First-principles data

DFT (LDA) run on wurtzstannite Cu2ZnSnS4, O atom occupying a S lattice site (O_S) (site 3 of 3), 1 in 16 (remark: doubtful: it includes the strain energy of another functional's geometry) finished: substitution energy = -0.51 eV
PET-MAD-S 1.6 (machine-learned potential) run on epsilon-TiO, Pb atom occupying a Ti lattice site (Pb_Ti) (3-fold site), 1 in 18 finished: substitution energy = 4.90 eV
hybrid DFT (HSE06) run on C15 TaV2 (Fd-3m), Cd substituting for V, 1 in 16 finished: substitution energy = 1.10 eV
hybrid DFT (HSE06) run on Cu3Au-type VIr3, As atom occupying an Ir lattice site (As_Ir), 1 in 24 finished: substitution energy = 1.54 eV
PET-OMat-S+D3(BJ) (machine-learned potential) run on Ca9Sn3O2 (P-3m1, No. 164), As atom occupying a Sn lattice site (As_Sn) (site 2 of 2), 1 in 6 finished: substitution energy = -0.02 eV
r²SCAN+SOC run on Mg3Y3CuSi2 (P-62m, No. 189), La atom occupying an Y lattice site (La_Y), 1 in 9 (remark: doubtful: it includes the strain energy of another functional's geometry) finished: substitution energy = 0.33 eV
DFT (r2SCAN) run on PtAg2Cu3 (Cm, No. 8), Pd atom occupying a Pt lattice site (Pd_Pt), 1 in 9 finished: substitution energy = 0.13 eV
DFT (LDA) run on Sc2CuSe (P21/m, No. 11), Te atom occupying a Se lattice site (Te_Se), 1 in 8 (remark: doubtful: it includes the strain energy of another functional's geometry) finished: substitution energy = 1.50 eV
r²SCAN+rVV10 run on Ta2Nb3CN4 (P-6m2, No. 187), Zr atom occupying a Nb lattice site (Zr_Nb) (site 2 of 2), 1 in 12 finished: substitution energy = -0.18 eV
DFT (r2SCAN) run on Mo6IrPt (Pm-3, No. 200), Fe atom occupying an Ir lattice site (Fe_Ir), 1 in 4 finished: substitution energy = 0.46 eV
DFT (PBEsol) run on MgHOF (Pnma, No. 62), P atom occupying an O lattice site (P_O), 1 in 8 finished: substitution energy = 7.16 eV
DFT (PBEsol) run on Zr6C5 (C2/m, No. 12), B atom occupying a C lattice site (B_C) (site 1 of 3), 1 in 15 finished: substitution energy = 1.21 eV